Calculations on DyCoSi3 (No. 107) with MACE-MPA-0 (machine-learned potential) yield an enthalpy of formation of -0.67 eV atom⁻¹.
Calculations on AgInSn (P42/mmc) with optB86b-vdW yield an enthalpy of formation of 0.00 eV atom⁻¹.
Calculations on NiCuZnAl (No. 216) with r2SCAN+rVV10 yield an enthalpy of formation of -0.33 eV atom⁻¹.
Calculations on MgHg2Te3 (No. 36) with TM yield an enthalpy of formation of -0.31 eV atom⁻¹.
Calculations on Zr2PdAl3 (No. 166) with WC (remark: doubtful: it includes the strain energy of another functional's geometry) yield an enthalpy of formation of -0.70 eV atom⁻¹.
With r2SCAN+D3(BJ), we obtain for Rb2SeI6 (No. 225) (remark: doubtful: it includes the strain energy of another functional's geometry) an enthalpy of formation of -1.04 eV atom⁻¹.
With r²SCAN, we obtain for NaInGeF6 (No. 149) an enthalpy of formation of -2.61 eV atom⁻¹.
Calculations on Cs2SrI3Cl (Immm) with r²SCAN yield an enthalpy of formation of -2.14 eV atom⁻¹.